Simulation summary

Q: What does DFT-HSE06 give for interstitial H next to interstitial O in monoclinic ZrO2 (P21/c) (charge 0, spin 1/2, about C1 symmetry, nucleus: Zr with 8 O at 2.06 to 2.31 Å, 2.2 Å from the atom with the most spin) (remark: this charge is never the stable one)?
A: The ⁹¹Zr nuclear quadrupole coupling constant (NQCC) is 20.3 MHz, the asymmetry parameter η is 0.81, the Voronoi atomic spin population ρ is -0.009 electrons, the s contribution to the site's PAW-sphere spin magnetisation is -0.003 electrons, the atomic p spin population ρ_p (PAW sphere) is -0.001 electrons and the atomic d spin population ρ_d (PAW sphere) is -0.006 electrons.